Formula & System & Functional & Distance from O to N (the 2nd nearest N) [Å] & Stretching force constant between O and N (the 2nd nearest N) [eV/Å²] \\
\hline
aluminium nitride & O interstitial, charge state q = 0 & HSE & 2.37 & 4.9 \\